Within LAK on r²SCAN geometries, an O atom (neighbours Ga at 1.85 Å (which has 4 O), Ga at 1.95 Å (5 O), In at 2.11 Å (4 O); 2.51 Å from the defect) at an O vacancy (charge +1; the missing O was bonded to 3 In and 1 Ga; nearest metals In at 2.1 Å, In at 2.2 Å, In at 2.3 Å, Ga at 2.3 Å and Ga at 3.3 Å) in amorphous InGaZnO4 (remark: a learned potential made the glass; it may ionize in a larger cell; this form is never the stable one in HSE06) is found to have a net s spin on the atom (in its PAW sphere) of 0.007 electrons and a net p spin on the atom (in its PAW sphere) of 0.034 electrons.
A free-standing (111) slab, 0.48 nm thick, of Ta (space group #229) (thickness 5 ML, temperature 300 K, current direction [10-1]) was studied in RPBE on rescaled r²SCAN geometries (remark: not checked against measurements; functionals differ widely on its moments), where its ballistic conductance per width equals 4.62 G₀/nm, its ballistic conductance per cross-sectional area equals 0.743 ×10¹⁵ S/m², its ratio to the bulk's ballistic conductance per area equals 0.441 and its ratio to the bulk's conductivity (at the same constant relaxation time) equals 0.253.
Within DFT-PBEsol, the band of the O-H stretch of hydrogen-bonded OH bonded to two Hf (one mode per cell) at the reacting site before the step O-H* + SiMe3Cl → O-SiMe3* + HCl on hydroxylated monoclinic HfO2(-111) with terminal and bridging OH densities of 2.3 and 2.3 nm⁻² respectively (in-plane cell area of 1.3 nm²) (remark: such values missed their lab check in r2SCAN+rVV10) is found to have a harmonic wavenumber of 2687 cm-1.
The complex formed by N replacing O and N replacing O (N_O–N_O) in rutile GeO2 (space group #136) (in the q = +2 charge state) was studied in DFT-r2SCAN, where its Bader charge of O (one atom 2.6 Å from the defect's centre) equals -1.30 e, its Bader charge of O (one atom 2.7 Å from the defect's centre) equals -1.29 e, its Bader charge of Ge (one atom 2.9 Å from the defect's centre) equals 2.52 e, its Bader charge of O (mean over 3 atoms 3.2 Å from the defect's centre) equals -1.28 e, its Bader charge of Ge (one atom 3.2 Å from the defect's centre) equals 2.52 e and its Bader charge of O (one atom 3.5 Å from the defect's centre) equals -1.27 e.
Within optB88-vdW//rev-vdW-DF2, the bond scission of adsorbed SiH3SiHSiH3 that gives SiH3SiH* and SiH3* on Si-terminated MoSi2(112) with the tetragonal crystal structure (remark: the same calculation in rev-vdW-DF2 missed its lab check; the saddle is mainly another motion than the bond's breaking) is found to have an activation barrier from the adsorbed reactant of 0.64 eV.
The etch step (*Ge)2(*GeBr)GeBr → the surface without it + GeBr2(g) (GeBr2 leaving, with its neighbour's Br; once the site has reacted with 1 Br2) on clean germanium (100) surface with buckled Ge-Ge dimers and p(2×2) periodicity (surface area of 1.28 nm² per cell) was studied in r²SCAN+rVV10 (remark: the saddle covers only part of the step), where its Ge-Br distance at the transition state (a bond that the reaction forms) equals 3.24 Å, its Ge-Br distance at the transition state (a bond that the reaction breaks) equals 3.19 Å, its Ge-Ge distance at the transition state (a bond that the reaction breaks, shortest of 3) equals 2.43 Å, its Ge-Ge distance at the transition state (a bond that the reaction breaks, longest of 3) equals 2.52 Å and its lower bound on the transition state's imaginary frequency equals 86 cm-1.
an isolated Ag⁰–Ag⁰ atom pair (ΔE = E_pair − ΣE_atom, lowest electronic state identified) was studied in scalar-relativistic Hartree-Fock (remark: not checked against measurements), where its interaction energy (1.4 Å apart) equals 48.04 eV, its interaction energy (1.5 Å apart) equals 31.60 eV, its interaction energy (1.6 Å apart) equals 20.43 eV, its interaction energy (1.8 Å apart) equals 8.230 eV, its interaction energy (2 Å apart) equals 2.971 eV and its interaction energy (2.2 Å apart) equals 0.743 eV.
Within r²SCAN+rVV10, one CO2 molecule in p-OSG (SiCOH) with 2 CH3 per 3 Si (cell composition Si27C18O45H54) (at rest in the lowest-energy site of one cell, centered 2.71 Å from the nearest atom of the pristine glass, shortest contact O–H 2.76 Å) (remark: the glass is a bond-switching model) is found to have a harmonic wavenumber of the guest with the glass held still (highest mode) of 2410 cm-1, a harmonic wavenumber of the guest with the glass held still (2nd highest mode) of 1350 cm-1, a harmonic wavenumber of the guest with the glass held still (3rd highest mode) of 640 cm-1, a harmonic wavenumber of the guest with the glass held still (4th highest mode) of 630 cm-1, a harmonic wavenumber of the guest with the glass held still (5th highest mode) of 120 cm-1 and a harmonic wavenumber of the guest with the glass held still (6th highest mode) of 90 cm-1.
Within ωB97M-V/SMD//B3LYP-D4, aqueous Ge-Si scission with NH2O⁻ as the etching species (Ge(SiH3)(OH)2-SiH3 cluster for SiGe) (associative pathway, 3 additional explicit waters, etchant concentration 1 mol/L) (remark: this method missed its lab check; ωB97M-V's barriers for Ge and SiGe are far above those from measured etch rates) is found to have a gas-phase electronic part of the Gibbs energy barrier at 25 °C of 79.0 kJ/mol, a continuum solvation part of the Gibbs energy barrier at 25 °C of -6.5 kJ/mol, a zero-point part of the Gibbs energy barrier at 25 °C of -1.5 kJ/mol, a thermal enthalpy part of the Gibbs energy barrier at 25 °C of -2.2 kJ/mol and an entropic (-TΔS) part of the Gibbs energy barrier at 25 °C of 6.7 kJ/mol.
O interstitial in amorphous In-Ga-Zn-O (In:Ga:Zn = 10:1:1) (peroxide dumbbell when relaxed at charge 0, O–In bonds of 2.18/2.26 Å at one end and 2.16/2.22 Å at the other, εF at CBM, vs. ½O2) was studied in DD-PBE0 (remark: a learned potential made the glass; not checked against measurements, and a related check on crystals missed; a single hole may be bound too weakly; one site in one model), where its formation energy (charge -1) equals 0.61 eV.
Within DFT-r2SCAN, an O atom (bonded to 3 In; 3.28 Å from the defect) at an O vacancy (charge +2; the missing O was bonded to 3 In; nearest metals In at 2.4 Å, In at 2.6 Å, In at 2.8 Å, In at 3.8 Å and In at 3.9 Å) in amorphous In2O3 (remark: not checked against measurements; a learned potential made the glass; without the cell's charged background, about 0.2 eV higher per unit of positive charge; with the core hole its sign may differ) is found to have an initial-state O 1s binding-energy shift (relative to its element's mean in the defect-free film) of -0.11 eV and an initial-state O 1s binding-energy shift (relative to the same atom without the defect) of -0.06 eV.
Within rev-vdW-DF2, the TiNCl2 adsorbate on the N/Ti-terminated TiN(100) facet is found to have a net Bader charge on the adsorbate of -0.79 e, a work function change on adsorption (one adsorbate per 1.07 nm²) of 1.00 eV and a highest harmonic wavenumber of the adsorbate of 841 cm-1.
gaseous InMe2Br (name: bromodimethylindium) was studied in PBE0-D3(BJ)//ωB97X-D3(BJ) (remark: not checked against measurements), where its vertical ionization energy equals 9.20 eV, its adiabatic ionization energy equals 8.71 eV, its adiabatic electron affinity equals 0.89 eV and its anion vertical detachment energy equals 1.77 eV.
the second transition state in the aqueous oxidation of the Ge-Si bond of GeH2(SiH3)-SiH3 (a cluster model of SiGe) by HO2⁻ (3 further explicit waters, etchant at 1 mol/L, multistep oxidation; at this point: Ge-O forms, Ge-Si breaks and O-O breaks) was studied in ωB97M-V/SMD//B3LYP-D4, where its Ge-Si Wiberg bond order (bond to the leaving group) equals 0.57, its intrinsic atomic orbital charge on the central Ge equals -0.09 e, its intrinsic atomic orbital charge on the leaving Si equals 0.77 e and its Ge-O Wiberg bond order (forming bond) equals 0.14.
Within ωB97M-V/SMD//B3LYP-D4, Si-N bond breaking by H2O (H3PO4-assisted, aqueous, Si3N4 cluster model Si(NH2)F2-NH2) (associative pathway, 3 additional explicit waters, etchant concentration 1 mol/L) (remark: this method missed its lab check) is found to have an electronic energy of the sixth intermediate relative to the separated reactants (adduct) of -167.5 kJ/mol, an electronic energy of the seventh transition state relative to the separated reactants (Si-N breaks) of -99.4 kJ/mol and an electronic energy of the product complex relative to the separated reactants of -172.1 kJ/mol.
the aqueous cleavage of the B-O bond of B(OH)2-OSi(OH)3 (a cluster model of borosilicate glass) by HF with acetic acid (3 extra explicit H2O, [preassociated etchant] = 1 M, associative mechanism) was studied in ωB97M-V/SMD//B3LYP-D4 (remark: this method missed its lab check), where its gas-phase electronic part of the Gibbs energy barrier at 25 °C equals -47.2 kJ/mol, its continuum solvation part of the Gibbs energy barrier at 25 °C equals 17.2 kJ/mol, its zero-point part of the Gibbs energy barrier at 25 °C equals 9.7 kJ/mol, its thermal enthalpy part of the Gibbs energy barrier at 25 °C equals -3.0 kJ/mol and its entropic (-TΔS) part of the Gibbs energy barrier at 25 °C equals 63.7 kJ/mol.
the O-transfer channel of the gas-phase OsO4 + CO reaction leading to OsO3 + CO2 was studied in CCSD(T)//ωB97X-D3(BJ) (remark: the same calculation in ωB97M-V missed its lab check on transition metals' reaction enthalpies), where its reaction enthalpy at 298 K equals -93.5 kJ/mol.
An In atom (bonded to 5 O; to 6 O without the defect; 2.67 Å from the defect) at an O vacancy (charge +2; the missing O was bonded to 2 In and 2 Zn; nearest metals In at 2.5 Å, Zn at 2.6 Å, Zn at 2.6 Å, Zn at 2.6 Å and In at 2.7 Å) in amorphous In-Ga-Zn-O (In:Ga:Zn = 5:1:6) was studied in HSE06 on r²SCAN geometries (remark: such values missed their lab check, which had only other elements; a learned potential made the glass), where its quadrupole coupling C_Q of ¹¹⁵In equals 303 MHz.
Interstitial C in MgO (space group Fm-3m) (neutral, 2 unpaired electrons) was studied in HSE06 (partly with r²SCAN force constants) + T-matrix and Boltzmann transport (remark: the same calculation in r2SCAN missed its lab check; leaves out scattering by the defect's spin or reorientation), where its lattice thermal conductivity at 300 K (1e17 defects/cm³) equals 54.8 W/(m K), its lattice thermal conductivity at 300 K (1e18 defects/cm³) equals 54.6 W/(m K), its lattice thermal conductivity at 300 K (1e19 defects/cm³) equals 52.5 W/(m K), its lattice thermal conductivity at 300 K (1e20 defects/cm³) equals 40.0 W/(m K) and its lattice thermal conductivity at 300 K (1e21 defects/cm³) equals 18.5 W/(m K).
Within PBE0-D3(BJ)//ωB97X-D3(BJ), the gas-phase oxidative addition Co(CH2CHCH2)(CO)2 + HCl → CoH(CH2CHCH2)Cl(CO)2 (remark: the same calculation in ωB97M-V missed its lab check on activation energies) is found to have an activation enthalpy at 298 K (from separated reactants, singlet path) of 33.2 kJ/mol.
Within DFT-r2SCAN, Ni_Si at the Σ3 (111)[1-10] STGB in fluorite-structured NiSi2 (substituting on the most compressed Si site, one antisite atom per 0.88 nm²) (remark: not checked against measurements) is found to have a segregation energy from a substitutional site in bulk NiSi2 (negative if bound) of 1.56 eV.
Within ωB97M-V//ωB97X-D3(BJ), POI2⁻(g) → PI2⁻(g) + O(g) (remark: not checked against measurements) is found to have a dissociation energy at 0 K of 6.56 eV.
Within HSE06 on r²SCAN geometries, a metal with a share of the trapped electrons at interstitial H (charge -1; with two electrons trapped on metals) in amorphous In-Ga-Zn-O (In:Ga:Zn = 2:1:1) (remark: such values missed their lab check; a learned potential made the glass; some sites may ionize in a larger cell; some sites aren't minima in HSE06; most sites include a lasting rearrangement of the glass; most sites are probably less stable than at charge +1) is found to have a size of the quadrupole coupling C_Q of ⁷¹Ga (mean over 5 sites where that is Ga) of 20.8 MHz, a size of the quadrupole coupling C_Q of ⁷¹Ga (lowest of 5 sites where that is Ga) of 14.8 MHz, a size of the quadrupole coupling C_Q of ⁷¹Ga (highest of 5 sites where that is Ga) of 36.4 MHz and a scatter (1σ) of the size of the quadrupole coupling C_Q of ⁷¹Ga (over 5 sites where that is Ga) of 8.9 MHz.
Within DFT-r2SCAN, an extra Zn atom in amorphous SiO2 of ordinary density, built by bond switching (charge +1, Fermi level at mid-gap, mean over cells' lowest sites) (remark: not checked against measurements; the glass is a bond-switching model) is found to have a solution energy (against bulk Zn) of 2.14 eV and a solution energy (against a free Zn atom) of 0.67 eV.
A Zn atom (neighbours O at 1.90, 1.92, 1.96 and 2.09 Å; nearest metal Ga at 2.99 Å) in amorphous In-Ga-Zn-O (In:Ga:Zn = 2:3:1) (defect-free, melt-quenched sample 1) was studied in LAK ΔSCF on r²SCAN geometries (remark: not checked against measurements; a learned potential made the glass), where its core-level Zn 2p binding-energy shift (relative to its element's mean in the defect-free film) equals 0.14 eV.
the aqueous cleavage of the Si-H bond of Si(SiH3)3-H (a cluster model of silicon) by HF with acetic acid (3 further explicit waters, etchant at 1 mol/L, its parts already together, direct path with no adduct) was studied in PBE0-D3(BJ)/SMD//B3LYP-D4 (remark: this method missed its lab check), where its Gibbs energy barrier at 25 °C (largest rise from the reactants or any minimum reached first) equals 89.2 kJ/mol and its log10 of the Eyring rate per bond in s⁻¹ (25 °C, 1 mol/L of preassociated etchant) equals -2.8.
Within r²SCAN+rVV10, the band of the antisymmetric deformation of GeH3 bonded to Ge (2 modes per cell) at the reacting site after the step GeH4(g) + Cl* → GeH3* + HCl(g) (at a surface Ge atom next to Si) on chlorine-covered 2×1 silicon (001) surface (in-plane cell area of 2.4 nm²) (remark: the product may have lower forms) is found to have a harmonic wavenumber (intensity-weighted mean) of 870 cm-1 and a harmonic wavenumber with D in place of H of 619 cm-1.
gaseous BMeCl2⁺ (doublet, cation of: dichloro(methyl)borane) was studied in ωB97X-D3(BJ), where its lowest Hirshfeld spin population on one Cl atom equals 0.10 and its highest Hirshfeld spin population on one Cl atom equals 0.25.
Within HSE06-D3(BJ)//r²SCAN+rVV10, the reaction La* + 3 F* + 2 HI(g) → La vacancy + LaFI2(g) + 2 HF(g) at a top La atom (originally bonded to 9 F) on LaF3(0001) (1.33 nm² cell) (remark: r2SCAN+rVV10 missed its lab check on which materials etch) is found to have an overall reaction energy per atom removed of 5.74 eV.
Within r²SCAN-D4//ωB97X-D3(BJ), the gas-phase dissociative electron attachment e⁻ + RuCpH(CO)2 → RuH(CO)2 + Cp⁻ (remark: not checked against measurements) is found to have a thermochemical threshold energy at 0 K of 2.80 eV.
Within r²SCAN ΔSCF, an O atom (of a hydroxyl; neighbours Zn at 2.00 Å (which has 4 O), In at 2.10 Å (5 O), Zn at 2.47 Å (4 O); H at 0.978 Å; 0.98 Å from the defect) at interstitial H (charge -1; as a hydroxyl; nearest metals In at 2.4 Å, In at 2.5 Å, Ga at 2.6 Å, Zn at 2.7 Å and Zn at 2.8 Å) in amorphous In-Ga-Zn-O (In:Ga:Zn = 3:1:2) (remark: a learned potential made the glass; metals trap two of the electrons, and in HSE06 such forms are almost never as stable as charge +1; without the cell's charged background, about 0.2 eV higher per unit of positive charge) is found to have a core-level O 1s binding-energy shift (relative to its element's mean in the defect-free film) of 0.79 eV.
SiH4 adsorbed on bare NiSi(010), in the setting Pnma, whose b is the shortest axis (coverage 0.89 per nm², intact) was studied in r²SCAN+rVV10 (remark: not checked against measurements; the thin slab distorts; the surface is metastable, as it has a lower form; at best metastable, as a reacted form is lower in r2SCAN+rVV10), where its adsorption energy (negative if bound) equals -0.95 eV.